Simulation summary

Cd6TiO8 (space group Fm-3m) by SevenNet-0 (machine-learned potential) => shear modulus (Hill average) 36.88 GPa, Young's modulus (Hill average) 100.8 GPa, elastic constant C11 167.4 GPa, elastic constant C12 104.2 GPa, elastic constant C44 40.87 GPa, Poisson's ratio (Hill average) 0.366
Fe5Zn (space group P4/mmm) by PET-OMat-S (machine-learned potential) => shear modulus (Hill average) 51.02 GPa, Young's modulus (Hill average) 132.8 GPa, elastic constant C11 138.3 GPa, elastic constant C12 94.33 GPa, elastic constant C13 99.04 GPa, elastic constant C33 142.8 GPa
ordered K0.25Rb0.75I (space group Cmmm) by SevenNet-0 (machine-learned potential) => shear modulus (Hill average) 2.85 GPa, Young's modulus (Hill average) 7.87 GPa, Poisson's ratio (Hill average) 0.378, longitudinal speed of sound in a polycrystal 2.112 km/s, transverse speed of sound in a polycrystal 0.934 km/s, elastic Debye temperature 84.67 K
LiZn2AlSe4 (space group I-4) by GGA-PBEsol => shear modulus (Hill average) 22.89 GPa, Young's modulus (Hill average) 59.99 GPa, elastic constant C11 71.62 GPa, elastic constant C12 43.55 GPa, elastic constant C13 42.51 GPa
Ba2Zn3 (space group R-3m) by MACE-MPA-0 (machine-learned potential) => shear modulus (Hill average) 7.08 GPa, Young's modulus (Hill average) 18.79 GPa, elastic constant C11 27.05 GPa, elastic constant C12 13.86 GPa, elastic constant C13 15.51 GPa, elastic constant C33 19.91 GPa
SrHfTeO6 (space group P312), with the lattice vectors of SrPtTeO6 by GGA-PBEsol => shear modulus (Hill average) 43.39 GPa, Young's modulus (Hill average) 115.4 GPa, elastic constant C11 231.1 GPa, elastic constant C12 133.4 GPa, elastic constant C13 69.18 GPa
Hf2BiSb3 (space group Fmm2) by MACE-MPA-0 (machine-learned potential) => shear modulus (Hill average) 38.83 GPa, Young's modulus (Hill average) 101.8 GPa, Poisson's ratio (Hill average) 0.311, longitudinal speed of sound in a polycrystal 3.674 km/s, transverse speed of sound in a polycrystal 1.925 km/s, elastic Debye temperature 220.4 K
Be2Zn5Se2Te5 (space group R3m) by PET-OMat-S (machine-learned potential) => shear modulus (Hill average) 24.80 GPa, Young's modulus (Hill average) 63.59 GPa, elastic constant C11 82.74 GPa, elastic constant C12 32.55 GPa, elastic constant C13 26.54 GPa, elastic constant C33 101.3 GPa
NbFe2 (space group Fd-3m) by PET-OMat-S (machine-learned potential) => shear modulus (Hill average) 60.46 GPa, Young's modulus (Hill average) 158.5 GPa, elastic constant C11 206.8 GPa, elastic constant C12 106.4 GPa, elastic constant C44 68.45 GPa, Poisson's ratio (Hill average) 0.311
Ti2WSi3C6 (space group P3m1) by PET-OMat-S (machine-learned potential) => shear modulus (Hill average) 70.02 GPa, Young's modulus (Hill average) 186.8 GPa, elastic constant C11 315.7 GPa, elastic constant C12 114.1 GPa, elastic constant C13 121.8 GPa, elastic constant C33 338.7 GPa
B4P3Sb (space group Amm2) by SevenNet-l3i5 (machine-learned potential) => shear modulus (Hill average) 93.39 GPa, Young's modulus (Hill average) 240.2 GPa, Poisson's ratio (Hill average) 0.286, Vickers hardness (empirical estimate) 14.10 GPa, longitudinal speed of sound in a polycrystal 8.752 km/s, transverse speed of sound in a polycrystal 4.791 km/s
PtNi (space group Pmmn) by EAM (force field) => shear modulus (Hill average) 51.33 GPa, Young's modulus (Hill average) 142.2 GPa, Poisson's ratio (Hill average) 0.385, longitudinal speed of sound in a polycrystal 4.071 km/s, transverse speed of sound in a polycrystal 1.758 km/s, elastic Debye temperature 253.6 K
Ni3AuCu2 (space group P6/mmm) by PET-OMat-S (machine-learned potential) => shear modulus (Hill average) 64.35 GPa, Young's modulus (Hill average) 166.3 GPa, elastic constant C11 275.4 GPa, elastic constant C12 104.0 GPa, elastic constant C13 66.50 GPa, elastic constant C33 199.9 GPa
gallium(II) oxide (space group P41212) by r²SCAN => shear modulus (Hill average) 37.60 GPa, Young's modulus (Hill average) 100.6 GPa, elastic constant C11 117.0 GPa, elastic constant C12 90.91 GPa, elastic constant C13 81.83 GPa
MnCo2Al3 (space group P4/mmm) by SevenNet-l3i5 (machine-learned potential) => shear modulus (Hill average) 76.38 GPa, Young's modulus (Hill average) 201.1 GPa, elastic constant C11 262.3 GPa, elastic constant C12 140.1 GPa, elastic constant C13 161.0 GPa, elastic constant C33 204.6 GPa
PdMoO4 (space group P2/c) by PET-OMat-S (machine-learned potential) => shear modulus (Hill average) 40.47 GPa, Young's modulus (Hill average) 108.6 GPa, Poisson's ratio (Hill average) 0.341, longitudinal speed of sound in a polycrystal 5.204 km/s, transverse speed of sound in a polycrystal 2.555 km/s, elastic Debye temperature 374.3 K
ZnHg2S2Se (space group Cmc21) by Stillinger-Weber (force field) => shear modulus (Hill average) 25.93 GPa, Young's modulus (Hill average) 69.12 GPa, Poisson's ratio (Hill average) 0.333, longitudinal speed of sound in a polycrystal 3.863 km/s, transverse speed of sound in a polycrystal 1.933 km/s, elastic Debye temperature 222.8 K
LiFeHfZrO6 (space group R3) by PET-OMat-S (machine-learned potential) => shear modulus (Hill average) 58.69 GPa, Young's modulus (Hill average) 153.0 GPa, elastic constant C11 232.0 GPa, elastic constant C12 112.1 GPa, elastic constant C13 70.35 GPa, elastic constant C33 208.6 GPa
Ir8Pt (space group I4/mmm) by GFN1-xTB (tight binding) => shear modulus (Hill average) 78.26 GPa, Young's modulus (Hill average) 206.7 GPa, elastic constant C11 289.7 GPa, elastic constant C12 142.2 GPa, elastic constant C13 137.5 GPa, elastic constant C33 315.4 GPa
cubic lanthanum dihydride by MACE-MPA-0 (machine-learned potential) => shear modulus (Hill average) 39.43 GPa, Young's modulus (Hill average) 100.3 GPa, elastic constant C11 109.0 GPa, elastic constant C12 55.81 GPa, elastic constant C44 51.33 GPa, Poisson's ratio (Hill average) 0.273
Co3Zn2Pb (space group P-3m1) by PET-OMat-S (machine-learned potential) => shear modulus (Hill average) 51.83 GPa, Young's modulus (Hill average) 138.8 GPa, elastic constant C11 236.8 GPa, elastic constant C12 106.1 GPa, elastic constant C13 97.43 GPa, elastic constant C33 220.4 GPa
BaCaPb (space group P4/nmm) by PET-OMat-S (machine-learned potential) => shear modulus (Hill average) 13.79 GPa, Young's modulus (Hill average) 34.68 GPa, elastic constant C11 44.98 GPa, elastic constant C12 8.89 GPa, elastic constant C13 16.27 GPa, elastic constant C33 42.16 GPa
SrLaFeSnO6 (space group Pc) by r²SCAN (remark: not the ground state) => shear modulus (Hill average) 79.04 GPa, Young's modulus (Hill average) 204.9 GPa, largest spin moment on one atom 4.056 μB, Poisson's ratio (Hill average) 0.296, longitudinal speed of sound in a polycrystal 6.500 km/s, transverse speed of sound in a polycrystal 3.499 km/s
Cr6FePt5 (space group Immm) by PET-OMat-S (machine-learned potential) => shear modulus (Hill average) 120.7 GPa, Young's modulus (Hill average) 303.4 GPa, Poisson's ratio (Hill average) 0.257, longitudinal speed of sound in a polycrystal 5.101 km/s, transverse speed of sound in a polycrystal 2.917 km/s, elastic Debye temperature 409.2 K